Calculated properties

clean monoclinic ZrO2(-111) slab, surface Zr atom (bonded to 6 O and H; 0.9 Å below the adsorbate-free surface's top heavy atom) beside intact adsorbed SiHCl3, adsorption density 0.75 nm⁻²
functional: HSE06 ΔSCF on r²SCAN+rVV10 geometries
remark: its lab check passed, but had no case like this; at best metastable, as a reacted form is lower; less sure for a transition metal in a compound
binding energy offset of the zirconium 3d5/2 photoemission peak from the substrate's own peak: -0.30 eV